Calculated properties

compound  system  theory  remark  result
Zn0.67Mg0.33O (wurtzite), La content 12.5% of cation sites, compensating cation vacancies 6.25% of cation sites  stress-free, one quasi-random Zn23Mg16La6O48 cell, single domain  r²SCAN  the same calculation in r2SCAN+rVV10 missed its lab check  33 component of the piezoelectric strain tensor d 14.1 pm/V; 31 component of the piezoelectric strain tensor d -5.4 pm/V; 15 component of the piezoelectric strain tensor d -9.3 pm/V; d33,f (clamped film, along c) 8.76 pm/V
polar orthorhombic (Pca21) Hf0.5Zr0.5O2 with Ca on 6.25% of the cation sites and W on 6.25% of the cation sites  stress-free, one quasi-random Hf14Zr14Ca2W2O64 cell, single domain, axis 1 the long one and 3 along the polarization as counted from fluorite  r2SCAN+rVV10  not checked against measurements  33 component of the piezoelectric strain tensor d -2.6 pm/V; 31 component of the piezoelectric strain tensor d -4.0 pm/V; 32 component of the piezoelectric strain tensor d -2.2 pm/V; 15 component of the piezoelectric strain tensor d -3.1 pm/V; 24 component of the piezoelectric strain tensor d 8.1 pm/V; d33,f (clamped film, along c) -4.49 pm/V
lithium- and tantalum-codoped wurtzite GaN, with 12.5% and 12.5% of cation sites occupied, respectively  stress-free, one quasi-random Ga36Li6Ta6N48 cell, single domain  r²SCAN  the same calculation in r2SCAN+rVV10 missed its lab check; functionals disagree widely  33 component of the piezoelectric strain tensor d -1.2 pm/V; d33,f (clamped film, along c) -1.98 pm/V
polar Pca2₁ ZrO2 containing Gd on 12.5% of cation sites together with compensating O-site vacancies on 3.12% of O sites  stress-free, one quasi-random Zr28Gd4O62 cell, single domain, axis 1 the long one and 3 along the polarization as counted from fluorite  r2SCAN+rVV10  not checked against measurements; a more distorted form of the stress-free polar phase is lower  33 component of the piezoelectric strain tensor d -2.4 pm/V; 31 component of the piezoelectric strain tensor d 1.8 pm/V; 32 component of the piezoelectric strain tensor d -3.1 pm/V; 15 component of the piezoelectric strain tensor d 0.6 pm/V; 24 component of the piezoelectric strain tensor d 12.1 pm/V; d33,f (clamped film, along c) -2.98 pm/V
wurtzite AlN with O on 12.5% of the anion sites and compensating vacancies on 4.17% of the cation sites  stress-free, Al46N42O6 cell, single domain  r2SCAN+rVV10  this method missed its lab check  33 component of the piezoelectric strain tensor d 5.6 pm/V; 31 component of the piezoelectric strain tensor d -2.6 pm/V; 15 component of the piezoelectric strain tensor d -2.8 pm/V; d33,f (clamped film, along c) 4.13 pm/V
zinc- and titanium-codoped wurtzite Al0.67Sc0.33N, with 4.17% and 4.17% of cation sites occupied, respectively  stress-free, one quasi-random Al28Sc16Ti2Zn2N48 cell, single domain  LDA  the same calculation in r2SCAN+rVV10 missed its lab check  33 component of the piezoelectric strain tensor d 46.5 pm/V; 31 component of the piezoelectric strain tensor d -16.2 pm/V; 15 component of the piezoelectric strain tensor d -2.4 pm/V; d33,f (clamped film, along c) 18.72 pm/V
zinc- and tantalum-codoped wurtzite GaN, with 4.17% and 2.08% of cation sites occupied, respectively  stress-free, one quasi-random Ga45Zn2TaN48 cell, single domain  PBEsol  the same calculation in r2SCAN+rVV10 missed its lab check  33 component of the piezoelectric strain tensor d 2.9 pm/V; 31 component of the piezoelectric strain tensor d -1.5 pm/V; 15 component of the piezoelectric strain tensor d -3.2 pm/V; d33,f (clamped film, along c) 2.15 pm/V
Gd- and F-doped o-HfO2 (Pca2₁), Gd on 6.25% of cation sites and F on 3.12% of anion sites  stress-free, one quasi-random Hf30Gd2O62F2 cell, single domain, axis 1 the long one and 3 along the polarization as counted from fluorite  HSE06  not checked against measurements  33 component of the piezoelectric strain tensor d -1.6 pm/V; 31 component of the piezoelectric strain tensor d -4.2 pm/V; 32 component of the piezoelectric strain tensor d -1.3 pm/V; 15 component of the piezoelectric strain tensor d -3.7 pm/V; 24 component of the piezoelectric strain tensor d 6.0 pm/V; d33,f (clamped film, along c) -3.15 pm/V
tin-doped Hf0.5Zr0.5O2 in the polar Pca2_1 phase, Sn on 12.5% of cation sites  stress-free, one quasi-random Hf14Zr14Sn4O64 cell, single domain, axis 1 the long one and 3 along the polarization as counted from fluorite  LDA  not checked against measurements  33 component of the piezoelectric strain tensor d -3.7 pm/V; 31 component of the piezoelectric strain tensor d -3.8 pm/V; 32 component of the piezoelectric strain tensor d -1.7 pm/V; 15 component of the piezoelectric strain tensor d -3.1 pm/V; 24 component of the piezoelectric strain tensor d 6.3 pm/V; d33,f (clamped film, along c) -5.29 pm/V
wurtzite AlN with Be on 4.17% of the cation sites and Sn on 4.17% of the cation sites  stress-free, one quasi-random Al44Be2Sn2N48 cell, single domain  r2SCAN+rVV10  this method missed its lab check  33 component of the piezoelectric strain tensor d 5.2 pm/V; 31 component of the piezoelectric strain tensor d -2.1 pm/V; 15 component of the piezoelectric strain tensor d -2.6 pm/V; d33,f (clamped film, along c) 3.98 pm/V
lutetium-doped wurtzite Al0.67Sc0.33N (12.5% of cation sites)  stress-free, one quasi-random Al26Sc16Lu6N48 cell, single domain  r2SCAN+rVV10  this method missed its lab check  33 component of the piezoelectric strain tensor d 39.7 pm/V; 31 component of the piezoelectric strain tensor d -14.3 pm/V; 15 component of the piezoelectric strain tensor d -1.9 pm/V; d33,f (clamped film, along c) 17.33 pm/V
indium- and lanthanum-codoped wurtzite AlN, with 12.5% and 12.5% of cation sites occupied, respectively  stress-free, one quasi-random Al36In6La6N48 cell, single domain  r²SCAN  the same calculation in r2SCAN+rVV10 missed its lab check  33 component of the piezoelectric strain tensor d 7.5 pm/V; 31 component of the piezoelectric strain tensor d -3.3 pm/V; 15 component of the piezoelectric strain tensor d -6.2 pm/V; d33,f (clamped film, along c) 5.17 pm/V